Computed values

LDA predicts that neutral interstitial zirconium (Zr_i) in ordered ZrSnS3.5Se0.5 [No. 6] (periodic cell with 24 atoms) has a calculated energy of the lowest unoccupied state relative to the highest occupied state of 0.000 eV.
DD-RSH-CAM gives a neutral indium-site vacancy (V_In) in FrInO2 [No. 122] (periodic cell with 32 atoms) (remark: doubtful: the k-mesh, or the interpolation on it, may be too coarse) a calculated energy of the lowest unoccupied state relative to the highest occupied state of 1.018 eV.
HSE gives barium-site strontium (Sr_Ba) in Ba2ZnSn [No. 225] (1/16 substitution) (remark: doubtful) a calculated energy of the lowest unoccupied state relative to the highest occupied state of 0.197 eV.
GGA-PBEsol predicts that a neutral germanium-site vacancy (V_Ge) in IrGeP [No. 31] (periodic cell with 24 atoms) has a calculated energy of the lowest unoccupied state relative to the highest occupied state of 0.098 eV.